DFT results

Compound, Theory, Remark, Site-to-site jump frequency per path along the easiest direction at 25 °C [s⁻¹], Site-to-site jump frequency per path along the easiest direction at 100 °C [s⁻¹], Site-to-site jump frequency per path along the easiest direction at 250 °C [s⁻¹], Site-to-site jump frequency per path along the easiest direction at 400 °C [s⁻¹]
F adatom on Zn(0001), transition-state theory on r²SCAN+rVV10, "this method missed its lab check on barriers; only a scale, as the barrier is under 3 kT", 2.8e+11, 4.7e+11, 8.6e+11, 1.2e+12
N adatom on Al(100), transition-state theory on r²SCAN+rVV10, this method missed its lab check on barriers, 17000, 1.1e+06, 1.2e+08, 1.7e+09
single W adatom on the Ru_0.75Mg_0.25 top layer of Ru(0001), transition-state theory on PBEsol, not checked against measurements; the added element's arrangement is assumed, 3.3e-32, 2.3e-23, 2.8e-13, 1.1e-07
Zr adatom on Pt(111), transition-state theory on RPBE with r²SCAN+rVV10's prefactor, the same calculation in r2SCAN+rVV10 missed its lab check on barriers, 3.1e+09, 1.2e+10, 5.9e+10, 1.4e+11
a single Ti adatom on W(110) under 1.5% of biaxial tension, transition-state theory on r²SCAN+rVV10, not checked against measurements, 7100, 390000, 3.7e+07, 4.6e+08
a single Mn adatom on Cu(111) under 3% of biaxial tension, transition-state theory on PBEsol with r²SCAN+rVV10's prefactor, "not checked against measurements; only a scale, as the barrier is under 3 kT", 5e+11, 6.3e+11, 8.3e+11, 9.6e+11
C adatom on Au(111), transition-state theory on PBEsol with r²SCAN+rVV10's prefactor, the same calculation in r2SCAN+rVV10 missed its lab check on barriers, 4600, 360000, 5.1e+07, 8.1e+08
a single B adatom on bare TaC(100), transition-state theory on r²SCAN+rVV10, this method missed its lab check on barriers, 3e+06, 4.6e+07, 1e+09, 5.8e+09